First-principles data

DFT-PBEsol run on SnZn2CdO4 in Pm finished: formation energy = -1.27 eV per atom
DFT-PBEsol run on Ti3Co3GeSi2 in P-6 finished: formation energy = -0.80 eV per atom